Simulation summary

According to DFT (r2SCAN), As7Ca4Sn [Cm] (remark: doubtful) has a ΔH_mix relative to CaSn2 (Cmcm) and CaAs2 (Cmcm) of 1.590 meV/atom.